Simulation summary

1. TiRh5P [P4/mmm]: r²SCAN Ti 3d partial density of states at the Fermi level per eV per Ti atom 0.29, Rh 4d partial density of states at the Fermi level per eV per Rh atom 0.54, P 3p partial density of states at the Fermi level per eV per P atom 0.13